Within DFT-PBEsol, a film, in (001) orientation, of Ag$_2$CuAl$_2$ (~9 Å thick ({110} of the parent tetragonal lattice), outermost Ag replaced by Ni) is found to have a WF of 4.62 eV.

Sulfur substituting for iodine in CdHgBr$_2$I$_2$ [P$\bar{4}$m2, no. 115] (1 out of 8) was studied in PBE+D3(BJ), where its unit cell dimension a equals 4.273 Å, its c-axis lattice parameter equals 11.75 Å, its ⟨d⟩ from the doped site to its 2 NNs equals 2.492 Å and its per-atom volume change ΔV/V$_0$ equals -2.406 %.

Within PBEsol+D3, the (110) ZnO surface [F$\bar{4}$3m, no. 216] (8.1 Å thick layer) is found to have a computed lowest direct bandgap of 1.465 eV. Experiment gives bulk ZnO (zinc blende, F-43m) a band gap of 3.27 eV.

Within DFT (r2SCAN), the (100) alpha-CsHF$_2$ surface [I4/mcm, no. 140] (12.2 Å thick layer) (remark: doubtful: it includes the strain energy of another functional's geometry) is found to have a surface energy γ of 0.20 J/m².

the (110) SnGe$_5$ surface [C2/m, no. 12] (H-capped slab of thickness 7.9 Å) was studied in DFT (LDA), where its ionisation energy equals 4.96 eV.

Within DFT-PBE, a neutral Ge vacancy (site 3 of 3) in Ge3Si3N8 [Pm] (28-atom cell) is found to have a total spin moment m$_s$ of the cell of 4 μB and a highest spin moment of any atom of 0.685 μB.

Within DFT-PBEsol, NiRu$_3$Si$_8$ [Pm$\bar{3}$m, no. 221] is found to have an E$_f$ of -0.36 eV/atom.

YAl$_3$O$_6$ [Cm, no. 8] was studied in HSE06@PBE, where its computed band gap E$_g$ equals 5.64 eV.

The neutral platinum self-interstitial in PtTe [R$\bar{3}$m, no. 166] (in the tellurium-rich limit, using a cell of 28 atoms) was studied in DFT-PBE, where its ΔE$_f$ equals 1.10 eV.

An ultrathin sheet of As$_2$Se$_3$ [P2$_1$/c, no. 14] (2-layer-thick film) was studied in PBE+D3(BJ), where its cleaving energy equals 0.47 J/m².

the (010) ordered Hf$_{0.5}$Zr$_{0.5}$O$_2$ surface [Pmmn, no. 59] (3.5 Å thick layer) was studied in DFT-PBE (remark: doubtful: it includes the strain energy of another functional's geometry), where its surface energy γ equals 0.87 J/m².

Within hybrid DFT (HSE06), tin substituting for arsenic (site 5 of 5) in Ga$_3$Al$_3$PAs$_5$ [P3m1, no. 156] (doped with 20% tin) (remark: doubtful) is found to have a total spin moment m$_s$ of the cell of 0.002 μB and a highest spin moment of any atom of 0.000 μB.

the (11$\bar{2}$0) HfWN$_2$ surface [P$\bar{6}$m2, no. 187] (8.7 Å thick layer) was studied in DFT (r2SCAN), where its density of states within about 0.2 eV of the Fermi energy equals 0.459 states/eV per atom.

PdPtSbBi [P3m1, no. 156] was studied in MACE-MPA-0 (machine-learned potential), where its E$_f$ equals -0.39 eV/atom.

A sheet of Sb2Te3 [R-3m] (2 layers) was studied in PBE+D3(BJ), where its cleaving energy equals 0.50 J/m².

FeCrSi$_2$ [P2$_1$, no. 4] was studied in DFT-PBEsol, where its E$_f$ equals -0.49 eV/atom.

Within DFT-PBEsol, gallium substituting for germanium in ordered Ge$_{0.5}$Si$_{0.5}$O$_2$ [I$\bar{4}$, no. 82] (1 out of 5) is found to have a computed widest band gap in the vicinity of the Fermi level of 4.479 eV and a computed energy separation between the highest filled and lowest empty states of 0.000 eV.

Within DFT (r2SCAN), the (11$\bar{2}$0) TiAs surface [P6$_3$/mmc, no. 194] (3.6 Å thick layer) is found to have a WF of 4.90 eV.

Silicon substituting for antimony (3-fold site) in a sheet of Bi$_2$Sb$_2$SeTe$_2$S$_3$ (doped with 25% silicon) was studied in PBE+D3, where its EA equals 4.91 eV.

Within r2SCAN+SOC, tin substituting for aluminum (next to 12 Al) in CuAl$_3$ [P4/mmm, no. 123] (1 out of 24) is found to have a density of states within about 0.4 eV of the Fermi energy of 0.316 states/eV per atom.

CoNiB2 [Pmc21] was studied in PET-OMat-S (machine-learned potential), where its min. optical phonon freq. at Γ (imag. as negative) equals 186.7 1/cm.

Within PET-OMat-S (machine-learned potential), selenium substituting for phosphorus (next to 3 Al and 1 In) in In$_2$AlP$_2$As [P3m1, no. 156] (1 out of 8) is found to have a ΔE$_{sub}$ of -0.15 eV.

Silicon substituting for arsenic (site 2 of 3) in InGaPAs [Pm, no. 6] (1 out of 6) was studied in DFT-PBE, where its ΔE$_{sub}$ equals 1.35 eV.

the (110) β-Sn surface (12.4 Å thick layer) was studied in PW91, where its density of states within about 0.2 eV of the Fermi energy equals 0.570 states/eV per atom.

Within PET-OMat-S (machine-learned potential), CsTlP2S6 [Imm2] (remark: doubtful: it relaxed to a cell whose proportions differ from the given one's by over 8%) is found to have an E$_f$ of -0.54 eV/atom.

Within HSE06@PBE, a film, in (110) orientation, of Si$_2$N$_2$O (≈9-Å-thick layer) is found to have an ionisation energy of 7.69 eV.

WMoGeSi3 [Amm2] was studied in DFT (r2SCAN), where its V/N equals 13.8 Å3/atom.

The (010) surface of TiAlAs [Fdd2] (6.7 Å film) was studied in r2SCAN+rVV10 (remark: doubtful: it includes the strain energy of another functional's geometry), where its surface energy γ equals 1.85 J/m².

Indium substituting for aluminum in beta-NiAl (1 out of 16) was studied in DFT-PBE, where its unit cell dimension a equals 2.912 Å, its ⟨d⟩ from the doped site to its 8 NNs equals 2.607 Å and its per-atom volume change ΔV/V$_0$ equals 1.955 %.

NaLi$_3$AgCl$_3$Br$_2$ [Imm2, no. 44] was studied in DFT-PBEsol, where its electron effective mass equals 0.42 m₀.

A neutral missing gallium atom (next to 1 Ga and 3 Te) in a sheet of ordered GaTe$_{0.5}$Se$_{0.5}$ (36 atoms per supercell, pure elements as reference) was studied in DFT-PBE (remark: doubtful: it includes the strain energy of another functional's geometry), where its ΔE$_f$ equals 2.19 eV.

A film, in (100) orientation, of NiSi (~8 Å thick, outermost Si replaced by Ge) was studied in DFT (LDA), where its density of states within about 0.2 eV of the Fermi energy equals 0.587 states/eV per atom.